DFT results

| Compound | Theory | Remark | Adsorption Gibbs free energy ΔG_ads(T, p) at T = 200 °C and p = 10 Pa, harmonic approximation [eV] | Adsorption Gibbs free energy ΔG_ads(T, p) at T = 300 °C and p = 10 Pa, harmonic approximation [eV] | Adsorption Gibbs free energy ΔG_ads(T, p) at T = 400 °C and p = 10 Pa, harmonic approximation [eV] |
|---|---|---|---|---|---|
| CH3CH(CH3)CH3 adsorbed on Al/Ir-terminated IrAl(110) | r2SCAN+rVV10//rev-vdW-DF2 | the same calculation in rev-vdW-DF2 missed its lab check on binding energies | 0.52 | 0.75 | 0.97 |